First-principles data

Zr3RhCo2Ga3 in P-62m, (10-10) surface, 18.0 Å film | r²SCAN | surface energy per unit area 2.24 J m⁻²
Ti$_3$Ir$_2$CuGaAl$_2$ in Amm2, neutral Ga antisite on the Al site, supercell size: 27 atoms | r²SCAN | average nearest-neighbor outward relaxation at the defect site -0.002 angstrom | maximum displacement of a host atom from its unrelaxed position 0.030 angstrom
KBaSb in P31m, neutral interstitial Ba, supercell size: 27 atoms | GGA-PBEsol (remark: doubtful: the moment doesn't fit the electron count, so bands are partly filled on this k-mesh) | calculated widest DOS gap near the Fermi level E$_F$ 0.451 eV | calculated gap between the highest occupied and lowest unoccupied levels 0.000 eV
Cd$_2$HgS$_2$Se in Imm2, P-for-Se substitution, 1/5 substitution | DFT-LDA (remark: doubtful: it includes the strain energy of another functional's geometry) | ΔE$_{sub}$ 1.69 eV
In2Ga2SSe3 in Pm, sheet, 1 layer | PBEsol+D3(BJ) | m$_e$* 0.20 m0
Pt2SSe3 in P3m1, neutral S vacancy, 24-atom cell, from the pure elements | optB88-vdW (remark: doubtful: it includes the strain energy of another functional's geometry) | formation enthalpy 2.05 eV
SrPbHf$_2$O$_6$ in Amm2, N-for-O substitution (site 4 of 4), 1/18 substitution | GGA-PBEsol | net spin magnetization integrated over the cell 1 Bohr magnetons | max. atomic spin moment m$_s$ 0.575 Bohr magnetons
Sc$_3$Ti$_5$N$_8$ in R-3m, O-for-N substitution (next to 3 Sc and 3 Ti), 12.5% O substitution | HSE12s | electronic DOS in a window of about ±0.4 eV centered on the Fermi energy 0.294 states/eV per atom
NiAuSn$_2$(001) slab in Pmmn, 9.0-Å-thick slab | HSE | work function Φ 4.52 eV
Hg$_2$Zn$_6$SeS$_7$ in P1, middle impurity pair | Stillinger-Weber (force field) | E(pair) − E(isolated defects) 0.065 eV
Fe$_3$Al$_2$Ge in P6$_3$/mmc | HSE (remark: doubtful: it includes the strain energy of another functional's geometry) | E$_f$ -0.06 eV/atom
HfNb2Te6 in C2/m | rVV10 | volume 28.5 Å3/atom